Relaxed structures from a DFT study of interstitial O near the interface of amorphous ZrO2 on amorphous Al2O3

They can include metastable forms and reference structures, such as a clean host or a free molecule. Learned potentials proposed many of the starting structures, and made any amorphous part.

A periodic cell (Al52O159Zr40, charge -2), relaxed in r2SCAN:
251
Lattice="11 0 0 0 11 0 0 0 23.5601" pbc="T T T"
Zr 0.015 6.53 0.26
Zr 1.121 9.411 0.287
O 2.374 0.109 0.514
Zr 4.55 2.197 0.461
O 3.91 5.252 0.466
O 6.715 6.775 0.601
Zr 8.158 2.295 0.937
Zr 8.077 8.193 0.923
O 10.176 8.591 0.959
Zr 4.591 9.872 0.962
O 8.704 0.233 1.252
O 4.359 7.656 1.428
O 1.44 7.55 1.474
O 6.496 9.556 1.473
O 7.398 4.612 1.603
O 0.895 1.805 1.748
Zr 5.468 5.63 1.923
O 4.348 0.962 2.025
O 4.915 3.558 2.103
O 9.95 6.247 2.125
O 9.479 3.17 2.268
O 0.894 9.832 2.39
O 6.881 1.591 2.587
O 3.468 9.75 2.639
Zr 2.17 0.427 2.683
Zr 10.656 8.129 2.945
O 1.465 4.27 3.026
O 8.591 8.842 2.952
Zr 7.564 10.715 2.969
Zr 2.981 7.847 3.146
Zr 8.555 5.098 3.292
O 6.909 6.559 3.307
Zr 0.149 2.871 3.421
O 3.951 6.076 3.386
Zr 5.144 2.292 3.667
O 1.271 6.965 3.984
O 3.226 1.52 4.135
O 8.899 0.688 4.298
O 0.782 0.981 4.327
O 6.963 3.875 4.268
O 6.238 9.689 4.327
Zr 2.614 4.923 4.488
O 9.501 6.974 4.508
O 9.647 3.883 4.591
O 4.311 3.846 4.791
Zr 7.561 7.896 4.808
O 0.058 9.08 4.82
O 3.492 8.432 5.032
Zr 8.206 2.471 5.275
O 6.237 1.668 5.404
O 1.432 3.341 5.45
Zr 10.305 10.793 5.553
O 7.457 6.039 5.85
Zr 0.184 7.18 5.78
O 8.65 9.436 5.769
Zr 2.273 1.434 5.993
Zr 5.815 4.73 6.042
Zr 4.832 9.494 6.002
O 1.729 5.8 6.15
O 4.073 0.409 6.331
O 10.048 1.889 6.362
O 4.265 5.996 6.498
O 6.447 8.358 6.527
O 1.25 10.874 6.68
O 10.26 5.646 6.774
O 7.693 3.543 6.892
Zr 0.663 4.167 7.233
O 4.804 3.291 7.291
O 1.081 8.074 7.403
O 7.773 0.802 7.517
Zr 5.705 1.403 7.471
Zr 8.395 5.408 7.642
O 9.94 10.434 7.645
Zr 2.945 6.881 7.693
Zr 7.832 9.523 7.651
O 1.713 2.422 7.857
O 3.728 8.759 7.916
O 5.822 10.333 7.949
O 8.737 7.602 8.048
O 6.352 5.338 8.095
Zr 9.489 1.574 8.291
Zr 0.769 9.848 8.429
O 10.027 3.692 8.461
O 1.587 5.436 8.555
O 3.958 1.006 8.912
Zr 5.065 4.219 9.097
O 6.161 2.412 9.286
O 0.056 0.812 9.519
O 4.065 6.086 9.468
Zr 4.309 10.033 9.493
O 8.61 5.591 9.677
O 8.442 9.617 9.682
Zr 2.248 1.795 9.796
O 2.189 10.412 9.825
O 3.173 3.666 9.885
Zr 9.397 7.549 10.001
O 0.05 8.763 10.033
O 8.905 2.168 10.171
O 5.797 8.504 10.163
O 2.262 7.448 10.324
Zr 2.064 5.378 10.522
Zr 9.596 4.054 10.638
O 0.77 3.739 10.675
O 5.753 10.972 10.732
O 5.576 4.066 11.14
O 10.667 6.123 11.121
Zr 4.477 7.294 11.114
Zr 5.609 1.909 11.171
Zr 7.233 9.705 11.256
Zr 10.157 0.844 11.467
O 3.678 1.614 11.481
O 3.681 9.134 11.483
Zr 1.561 8.982 11.576
O 8.387 7.911 11.661
O 1.264 1.44 11.781
O 8.164 0.421 12.009
O 8.245 4.477 12.204
O 3.233 5.943 12.231
O 10.156 2.707 12.313
Al 6.521 4.858 12.325
O 6.156 6.591 12.259
O 10.907 10.105 12.333
Al 0.857 3.178 12.387
Al 2.709 1.232 12.935
Al 10.769 6.311 12.894
O 6.437 2.152 13.008
O 1.133 7.486 13.063
O 0.656 4.797 13.229
Al 7.521 7.397 13.177
O 6.94 9.148 13.247
O 2.091 10.468 13.415
Al 8.087 1.379 13.575
O 2.207 2.922 13.554
O 9.098 6.364 13.72
Al 2.732 6.613 13.832
O 4.218 0.663 13.858
O 9.77 0.73 13.927
O 6.606 4.654 14.087
Al 0.281 10.672 14.093
Al 8.395 4.583 14.163
O 3.556 8.204 14.161
Al 3.56 10.024 14.445
Al 5.589 1.552 14.455
O 8.632 2.852 14.505
O 4.361 5.88 14.696
O 7.001 0.511 14.786
Al 1.504 4.085 14.852
O 6.761 7.333 14.946
Al 6.844 9.747 14.905
O 0.846 1.207 15.053
Al 10.207 2.13 15.113
Al 4.902 7.55 15.206
Al 5.383 4.632 15.338
O 1.918 5.83 15.271
O 10.81 3.844 15.503
O 5.168 9.523 15.475
O 10.808 9.672 15.483
O 5.207 2.837 15.608
O 8.215 9.21 15.882
O 8.395 5.234 15.983
O 3.026 10.772 15.972
Al 8.193 7.331 16.104
Al 2.149 1.31 16.232
O 2.344 3.17 16.182
O 9.957 7.093 16.418
O 9.675 1.258 16.556
Al 10.185 5.175 16.626
Al 9.314 10.459 16.613
Al 0.003 8.479 16.778
O 4.319 7.409 16.864
Al 2.164 6.231 17.015
O 5.825 4.9 17.082
Al 4.338 10.271 17.183
Al 5.493 2.401 17.372
O 1.581 7.904 17.378
O 5.243 0.732 17.456
Al 7.603 4.688 17.541
O 7.237 2.858 17.63
O 0.634 5.495 17.58
O 7.359 7.17 17.688
O 7.998 0.062 17.813
Al 8.576 1.718 17.829
O 2.369 1.501 17.942
O 10.277 9.699 17.918
Al 2.458 3.346 17.979
Al 5.616 7.629 18.004
O 9.482 4.313 18.083
O 3.108 5.165 18.065
O 5.566 9.354 18.224
O 2.974 10.024 18.397
O 4.309 3.138 18.533
Al 4.809 4.969 18.62
Al 2.102 8.638 18.912
Al 6.912 10.265 18.9
O 1.06 3.517 19.151
Al 0.081 5.066 19.265
O 7.593 5.173 19.285
O 5.263 6.568 19.314
Al 2.633 0.453 19.443
O 9.29 1.999 19.398
Al 8.061 7.009 19.448
O 9.793 6.822 19.649
O 7.801 8.918 19.642
Al 10.563 10.313 19.615
O 0.816 0.521 19.764
Al 8.713 3.799 19.758
O 0.649 8.938 19.873
O 3.019 7.886 20.189
O 6.723 0.36 20.333
Al 0.91 2.196 20.335
O 1.121 6.177 20.252
O 2.671 1.969 20.43
O 5.221 4.412 20.366
Al 3.889 3.192 20.574
O 10.116 4.326 20.71
Al 0.033 7.511 20.672
Al 8.33 1.214 20.806
O 7.598 2.887 20.77
O 3.707 10.612 20.751
O 9.413 10.736 20.869
Al 5.82 6.033 21.051
Al 2.704 6.272 21.052
O 7.239 7.089 21.075
Al 7.294 8.818 21.346
Al 3.978 8.861 21.344
Al 5.243 0.274 21.433
O 2.909 4.483 21.358
O 4.968 2.173 21.553
O 5.653 9.364 21.639
Al 6.318 3.362 21.785
O 4.425 6.886 21.851
O 0.386 2.305 22.056
O 6.549 4.995 22.329
O 0.246 8.035 22.345
Al 10.392 3.75 22.356
O 8.529 1.325 22.59
O 2.107 6.378 22.778
O 8.216 9.327 22.77
O 3.228 8.842 23.043
Al 9.27 10.796 23.001
Al 2.428 4.53 23.124
O 5.087 0.33 23.213
O 8.903 3.856 23.226
O 9.073 6.555 23.239
O 0.031 10.99 23.228
O 0.573 4.585 23.37
Al 1.231 1.484 23.538
O 6.408 2.732 23.5
O 2.652 2.759 23.479
Al 7.817 5.328 23.508
Al 3.631 6.994 23.493

A periodic cell (Al52O159Zr40, charge +2), relaxed in HSE06:
251
Lattice="11 0 0 0 11 0 0 0 23.5601" pbc="T T T"
O 0.705 4.536 0.093
Zr 0.018 6.568 0.181
Zr 4.621 2.256 0.429
Zr 1.077 9.51 0.378
O 2.279 0.181 0.527
O 9.612 3.091 0.508
O 3.873 5.369 0.499
O 6.986 7.173 0.551
Zr 8.081 1.785 0.775
O 9.893 8.201 1.01
Zr 7.928 8.854 0.983
Zr 4.413 10.026 1.007
O 8.47 10.918 1.38
O 1.335 7.65 1.535
O 4.307 7.717 1.467
O 7.426 4.924 1.604
O 0.902 2.027 1.674
O 6.213 9.742 1.748
Zr 5.383 5.694 1.947
O 4.306 1.026 1.983
O 4.99 3.621 2.057
Zr 10.848 3.776 2.059
O 10.143 5.757 2.075
O 0.543 9.979 2.283
O 6.929 1.611 2.56
O 3.152 9.806 2.595
Zr 2.019 0.59 2.754
O 1.637 4.652 2.89
Zr 10.522 8.131 2.974
Zr 2.981 7.852 3.135
O 8.47 8.926 3.078
Zr 7.382 10.76 3.313
Zr 8.31 5.312 3.407
O 3.919 6.077 3.407
O 6.674 6.622 3.403
O 9.496 3.477 3.517
Zr 5.162 2.311 3.622
O 0.987 5.321 3.944
O 1.131 6.749 3.913
O 3.254 1.599 4.099
O 8.961 0.543 4.331
O 7.05 3.906 4.253
O 9.41 6.942 4.341
O 0.962 0.728 4.476
O 6.182 9.622 4.522
O 4.555 3.867 4.767
O 0.129 8.891 4.822
Zr 7.491 7.922 4.894
Zr 8.361 2.413 5.04
Zr 2.99 5.084 5.004
O 3.5 8.378 4.971
O 6.433 1.5 5.159
Zr 10.458 10.739 5.556
O 1.919 3.461 5.662
O 7.581 5.983 5.763
O 8.763 9.274 5.815
Zr 2.328 1.39 5.978
Zr 6.006 4.647 6.046
Zr 10.835 7.184 6.145
Zr 4.763 9.408 6.146
O 4.123 0.372 6.262
O 10.047 1.896 6.258
O 10.245 5.186 6.295
O 1.627 6.037 6.31
O 4.157 5.825 6.507
O 6.493 8.312 6.644
O 7.78 3.445 6.704
O 1.284 10.838 6.773
O 4.914 3.229 7.229
Zr 0.762 4.128 7.232
Zr 5.723 1.367 7.47
O 1.049 8.138 7.514
O 7.779 0.778 7.589
Zr 8.571 5.22 7.595
Zr 7.825 9.678 7.595
O 9.932 10.495 7.614
O 9.453 7.212 7.743
O 1.605 2.313 7.883
Zr 2.773 6.939 7.888
O 3.752 8.737 7.927
O 5.815 10.322 7.914
O 6.499 5.231 8.007
Zr 9.552 1.603 8.246
O 10.037 3.717 8.41
Zr 0.739 9.92 8.52
O 1.514 5.382 8.614
O 3.992 0.967 8.864
Zr 5.137 4.184 9.055
O 6.182 2.363 9.245
O 0.036 0.766 9.523
O 4.148 6.007 9.462
O 8.381 9.228 9.464
Zr 4.331 10.024 9.549
O 8.632 5.549 9.611
Zr 2.278 1.773 9.791
O 3.244 3.62 9.786
O 2.218 10.424 9.834
Zr 9.507 7.409 9.955
O 8.976 2.167 10.119
O 2.313 7.37 10.122
O 0.071 8.726 10.077
O 5.801 8.498 10.154
Zr 2.17 5.29 10.529
O 0.857 3.699 10.661
Zr 9.636 4.034 10.654
O 5.845 10.934 10.683
Zr 5.648 1.866 11.141
O 5.631 4.014 11.085
O 10.673 6.055 11.112
Zr 4.553 7.241 11.079
Zr 7.309 9.61 11.194
O 3.728 1.579 11.434
O 3.671 9.051 11.421
Zr 10.223 0.849 11.485
O 8.483 7.856 11.604
Zr 1.577 8.93 11.579
O 1.324 1.431 11.755
O 8.256 0.319 11.922
O 8.286 4.441 12.159
O 3.262 5.968 12.184
O 6.218 6.537 12.191
O 10.212 2.721 12.274
Al 6.565 4.801 12.294
O 0.011 10.113 12.297
Al 0.921 3.155 12.385
Al 2.773 1.208 12.915
O 6.513 2.096 12.943
Al 10.804 6.266 12.885
O 1.161 7.455 12.991
Al 7.585 7.338 13.121
O 6.978 9.09 13.145
O 0.74 4.782 13.205
O 2.154 10.464 13.415
Al 8.146 1.324 13.525
O 2.26 2.888 13.548
O 9.136 6.308 13.689
O 4.296 0.632 13.796
O 9.858 0.743 13.837
Al 2.784 6.593 13.815
O 6.641 4.603 14.055
O 3.578 8.188 14.141
Al 0.36 10.675 14.072
Al 8.431 4.546 14.162
Al 5.66 1.515 14.407
Al 3.627 10.017 14.441
O 8.674 2.812 14.457
O 4.411 5.848 14.635
O 7.059 0.442 14.713
Al 1.549 4.089 14.845
Al 6.875 9.668 14.828
O 6.801 7.326 14.889
O 0.88 1.2 15.075
Al 10.25 2.123 15.086
Al 4.929 7.523 15.173
Al 5.412 4.59 15.308
O 1.971 5.836 15.251
O 5.207 9.484 15.429
O 10.838 9.642 15.4
O 10.847 3.843 15.482
O 5.248 2.773 15.592
O 8.247 9.171 15.823
O 8.442 5.209 15.967
O 3.127 10.845 15.956
Al 8.222 7.307 16.072
Al 2.2 1.355 16.223
O 2.402 3.199 16.171
O 9.991 7.082 16.38
O 9.663 1.224 16.492
Al 9.328 10.424 16.54
Al 10.254 5.195 16.613
Al 0.059 8.459 16.691
O 4.31 7.319 16.825
Al 2.28 6.265 16.991
O 5.845 4.881 17.053
Al 4.332 10.324 17.21
Al 5.522 2.389 17.371
O 1.63 7.929 17.354
Al 7.633 4.691 17.509
O 5.357 0.701 17.599
O 7.259 2.867 17.558
O 0.721 5.526 17.552
O 7.353 7.131 17.645
Al 8.536 1.679 17.733
O 8.027 0.006 17.78
O 10.35 9.701 17.815
O 2.462 1.553 17.936
Al 2.514 3.395 17.964
Al 5.607 7.601 17.965
O 9.573 4.396 18.115
O 3.172 5.173 18.084
O 5.494 9.314 18.172
O 2.95 10.088 18.406
O 4.386 3.157 18.58
Al 4.878 4.968 18.613
Al 6.803 10.316 18.802
Al 2.107 8.675 18.889
O 1.139 3.562 19.137
Al 0.129 5.069 19.221
O 9.141 2.056 19.317
O 7.598 5.135 19.26
O 5.292 6.572 19.329
Al 2.637 0.529 19.446
Al 8.01 6.996 19.418
Al 10.66 10.385 19.419
O 7.616 8.9 19.603
O 0.817 0.646 19.741
O 9.733 6.881 19.661
Al 8.785 3.837 19.756
O 0.658 9.001 19.863
O 3.01 7.936 20.195
O 6.662 0.434 20.265
O 1.086 6.231 20.255
Al 0.941 2.321 20.375
O 5.303 4.428 20.433
O 2.697 2.022 20.479
Al 3.924 3.234 20.584
Al 10.986 7.571 20.625
O 9.416 10.782 20.579
Al 8.235 1.271 20.683
O 10.223 4.236 20.729
O 3.701 10.667 20.768
O 7.796 3.02 21.019
Al 2.671 6.331 21.029
Al 5.766 6.075 21.096
O 7.257 7.027 21.122
Al 7.202 8.764 21.296
Al 5.241 0.315 21.43
O 2.949 4.562 21.369
Al 3.936 8.933 21.355
O 5.01 2.243 21.614
O 5.624 9.403 21.681
Al 6.345 3.463 21.801
O 4.378 6.955 21.883
O 0.415 2.418 22.1
O 0.078 8.069 22.346
Al 9.462 10.624 22.323
O 8.415 1.023 22.481
Al 10.329 3.881 22.51
O 6.436 5.072 22.51
O 8.313 9.299 22.569
O 2.029 6.424 22.785
O 9.395 5.508 22.957
Al 2.498 4.577 23.129
O 3.154 8.907 23.076
O 10.99 10.946 23.088
O 5.08 0.376 23.225
Al 1.276 1.59 23.476
O 6.546 2.725 23.499
O 2.755 2.809 23.457
Al 7.722 5.672 23.534
Al 3.562 7.092 23.499

A periodic cell (Al52O159Zr40, charge +2), relaxed in HSE06:
251
Lattice="11 0 0 0 11 0 0 0 23.5601" pbc="T T T"
Al 3.305 7.098 0.013
O 0.735 4.46 0.149
Zr 0.074 6.499 0.159
Zr 1.133 9.415 0.339
Zr 4.64 2.296 0.431
O 9.654 3.06 0.547
O 3.748 5.382 0.521
O 7.115 7.209 0.539
O 2.323 0.112 0.567
Zr 8.109 1.786 0.828
Zr 4.498 9.975 0.925
O 10.123 8.173 1.122
Zr 8.091 8.842 1.075
O 1.718 7.503 1.207
O 4.397 7.766 1.334
O 8.551 10.931 1.438
O 7.491 4.955 1.582
O 0.893 1.911 1.676
O 6.31 9.75 1.681
Zr 5.407 5.793 1.82
O 4.323 1.145 1.992
O 5.034 3.711 2.015
Zr 10.898 3.695 2.109
O 10.357 5.715 2.147
O 0.919 9.669 2.397
O 6.948 1.635 2.632
Zr 2.123 0.542 2.747
O 3.465 9.905 2.65
Zr 10.761 7.923 3.104
Zr 3.022 7.981 3.078
O 8.476 8.932 3.135
O 1.799 4.137 3.181
O 4.016 6.206 3.327
Zr 7.35 10.737 3.299
Zr 8.268 5.287 3.41
O 6.702 6.649 3.351
O 9.381 3.43 3.459
Zr 5.121 2.435 3.608
O 1.423 6.947 3.814
O 3.256 1.595 4.13
O 6.933 3.93 4.26
O 0.948 4.187 4.322
O 8.879 0.541 4.396
O 0.956 0.651 4.447
O 9.426 6.888 4.361
O 6.167 9.619 4.525
O 4.359 3.991 4.723
Zr 2.872 5.404 4.798
Zr 7.484 7.931 4.88
O 0.026 8.884 4.933
Zr 8.264 2.418 5.044
O 3.516 8.36 5.007
O 6.309 1.593 5.237
O 1.594 3.512 5.405
Zr 10.398 10.735 5.557
O 7.503 5.989 5.75
O 8.717 9.271 5.856
Zr 2.3 1.304 5.953
Zr 5.844 4.704 6.019
Zr 10.759 7.208 6.209
Zr 4.747 9.38 6.15
O 4.072 0.333 6.271
O 10.004 1.926 6.256
O 10.158 5.201 6.328
O 1.53 6.032 6.292
O 4.064 5.919 6.44
O 7.742 3.464 6.719
O 6.468 8.311 6.655
O 1.252 10.833 6.79
O 4.847 3.266 7.209
Zr 0.663 4.193 7.305
Zr 5.673 1.385 7.417
O 7.724 0.785 7.542
Zr 8.458 5.237 7.58
O 1.021 8.147 7.55
Zr 7.773 9.677 7.613
O 9.89 10.524 7.641
O 1.724 2.459 7.672
O 9.381 7.244 7.77
Zr 2.741 6.957 7.865
O 5.776 10.346 7.93
O 6.389 5.274 7.984
O 3.726 8.736 7.956
Zr 9.478 1.615 8.211
O 10.011 3.735 8.43
Zr 0.697 9.931 8.545
O 1.446 5.449 8.634
O 3.916 0.979 8.834
Zr 5.08 4.189 9.056
O 6.123 2.372 9.224
O 0.082 0.878 9.456
O 4.084 6.024 9.454
O 8.351 9.253 9.488
O 8.575 5.554 9.605
Zr 4.302 10.04 9.551
Zr 2.265 1.796 9.761
O 3.181 3.649 9.777
O 2.183 10.42 9.852
Zr 9.461 7.419 9.969
O 8.94 2.165 10.104
O 0.021 8.754 10.09
O 2.272 7.398 10.171
O 5.777 8.511 10.154
O 0.811 3.727 10.644
Zr 9.598 4.043 10.649
Zr 2.116 5.337 10.557
O 5.817 10.951 10.684
Zr 5.641 1.881 11.138
O 5.603 4.031 11.079
O 10.642 6.072 11.11
Zr 4.525 7.257 11.075
Zr 7.279 9.625 11.211
O 3.705 1.593 11.398
O 3.662 9.069 11.433
Zr 10.214 0.865 11.459
O 8.449 7.865 11.618
Zr 1.562 8.949 11.588
O 1.311 1.451 11.725
O 8.244 0.333 11.917
O 8.261 4.448 12.148
O 3.253 5.971 12.196
O 6.191 6.556 12.193
O 10.187 2.721 12.253
Al 6.545 4.819 12.288
O 10.991 10.141 12.29
Al 0.896 3.166 12.366
Al 2.759 1.221 12.892
O 6.499 2.117 12.94
Al 10.788 6.277 12.887
O 1.145 7.464 12.996
Al 7.559 7.347 13.142
O 0.725 4.789 13.184
O 6.958 9.104 13.165
O 2.138 10.482 13.395
Al 8.136 1.343 13.518
O 2.232 2.888 13.533
O 9.124 6.308 13.688
O 4.28 0.654 13.784
O 9.848 0.761 13.831
Al 2.789 6.607 13.827
O 6.64 4.641 14.049
Al 0.343 10.694 14.072
Al 8.423 4.562 14.163
O 3.57 8.207 14.154
Al 5.645 1.537 14.413
Al 3.608 10.033 14.429
O 8.665 2.828 14.452
O 7.049 0.466 14.707
O 4.41 5.888 14.658
Al 1.542 4.08 14.839
Al 6.873 9.697 14.843
O 6.802 7.333 14.911
O 0.86 1.202 15.092
Al 10.231 2.126 15.097
O 1.969 5.826 15.241
Al 4.93 7.557 15.198
Al 5.422 4.634 15.312
O 5.203 9.506 15.439
O 10.826 9.646 15.396
O 10.838 3.843 15.469
O 5.24 2.832 15.558
O 8.241 9.185 15.836
O 3.096 10.822 15.941
O 8.441 5.209 15.98
Al 8.216 7.322 16.105
Al 2.2 1.341 16.226
O 2.4 3.191 16.165
O 9.99 7.083 16.386
O 9.623 1.22 16.494
Al 10.249 5.189 16.61
Al 9.333 10.42 16.556
Al 0.065 8.459 16.682
O 4.349 7.365 16.858
Al 2.262 6.243 16.988
O 5.863 4.888 17.065
Al 4.364 10.322 17.175
Al 5.514 2.428 17.329
O 1.632 7.911 17.332
O 5.308 0.756 17.448
O 7.256 2.858 17.542
Al 7.651 4.664 17.517
O 0.727 5.486 17.53
O 7.37 7.162 17.688
Al 8.506 1.653 17.756
O 10.368 9.697 17.82
O 8.041 10.97 17.834
O 2.484 1.546 17.933
Al 2.536 3.386 17.958
Al 5.63 7.638 18.009
O 9.594 4.377 18.12
O 3.196 5.179 18.071
O 5.552 9.363 18.201
O 2.981 10.068 18.379
O 4.405 3.171 18.592
Al 4.906 4.99 18.627
Al 2.134 8.654 18.865
Al 6.902 10.234 18.913
O 1.174 3.532 19.14
Al 0.157 5.027 19.206
O 9.113 2.056 19.332
O 7.62 5.113 19.262
Al 2.683 0.498 19.43
O 5.327 6.586 19.367
Al 10.694 10.37 19.43
Al 8.003 6.952 19.476
O 0.858 0.623 19.742
O 9.724 6.863 19.701
O 7.632 8.832 19.732
Al 8.818 3.835 19.779
O 0.689 8.98 19.854
O 1.122 6.232 20.147
O 3.055 7.907 20.143
O 6.703 0.413 20.302
Al 1.004 2.291 20.385
O 2.755 1.978 20.474
Al 3.983 3.2 20.548
O 5.357 4.429 20.45
Al 0.017 7.543 20.61
O 9.453 10.786 20.594
Al 8.263 1.278 20.73
O 10.271 4.218 20.74
O 3.768 10.621 20.74
Al 2.696 6.288 20.961
O 7.859 3.048 21.091
Al 5.714 6.072 21.173
O 7.263 6.945 21.217
O 2.987 4.508 21.311
Al 5.267 0.301 21.444
Al 7.229 8.687 21.439
Al 3.963 8.873 21.35
O 5.066 2.233 21.595
Al 6.374 3.465 21.832
O 5.645 9.361 21.779
O 4.311 6.94 21.919
O 0.44 2.37 22.101
O 0.084 8.036 22.337
Al 9.511 10.622 22.338
O 8.46 1.012 22.52
Al 10.355 3.821 22.528
O 6.355 5.062 22.619
O 1.942 6.3 22.623
O 8.405 9.273 22.63
O 9.431 5.457 22.965
O 3.086 8.914 23.002
Al 2.494 4.521 23.072
O 0.038 10.917 23.125
O 5.103 0.406 23.227
O 2.759 2.756 23.428
Al 1.287 1.508 23.487
O 6.591 2.704 23.514
Al 7.756 5.682 23.495
